DFT results

- Ti4C3Bi (R-3m): r2SCAN formation enthalpy -0.82 eV per atom
- Y2PdGe6 (Amm2): SevenNet-l3i5 (machine-learned potential) formation enthalpy -0.53 eV per atom
- CsSrBi (No. 129): PBEsol+D3(BJ) formation enthalpy -0.85 eV per atom
- Li₂BaGeO₄ (No. 121): r2SCAN formation enthalpy -2.42 eV per atom
- IrPtNi₄Al₆ (No. 107): OFR2 formation enthalpy -0.74 eV per atom
- Cs2Ca2PAs (P4mm): RPA@r2SCAN (remark: doubtful: it includes the strain energy of another functional's geometry) formation enthalpy -0.98 eV per atom
- CrAs₂S₄ (No. 2): PBEsol formation enthalpy -0.20 eV per atom
- SrAgAuSiTe3Se (P1): PBEsol formation enthalpy -0.50 eV per atom